First-principles data

- diamond cubic silicon, substitutional Au dopant complexed with the vanadium interstitial, charge +1, spin 1/2, about C2v symmetry, nucleus: Si with 4 Si at 2.34 to 2.36 Å, 4.81 Å from the atom with the most spin, mean of 2 alike: PBEsol on HSE06 geometries (remark: the ground state is unsure; may be spin-contaminated; the isotropic part lacks core polarization) isotropic ²⁹Si hyperfine coupling a -18.6 MHz, axial ²⁹Si hyperfine coupling b (A∥ = a + 2b) -1.51 MHz
- zinc-blende silicon carbide, Mg_Si, 3C polytype, charge -1, spin 1/2, about C3v symmetry, nucleus: Si with 4 C at 1.82 to 1.90 Å, 3.78 Å from the atom with the most spin, mean of 6 alike: r²SCAN on HSE06 geometries (remark: the isotropic part lacks core polarization) isotropic ²⁹Si hyperfine coupling a 2.81 MHz, axial ²⁹Si hyperfine coupling b (A∥ = a + 2b) -0.22 MHz
- beta-silicon nitride (P6_3/m), Si_N-Ti_Si complex, charge +3, spin 1, on the N site with 3 Si at a mean 1.74 Å, about Cs symmetry, nucleus: Si with 4 N at 1.70 to 1.76 Å, 2.8 Å from the atom with the most spin: PBEsol on HSE06 geometries (remark: the isotropic part lacks core polarization) isotropic ²⁹Si hyperfine coupling a -1.79 MHz, axial ²⁹Si hyperfine coupling b (A∥ = a + 2b) -0.65 MHz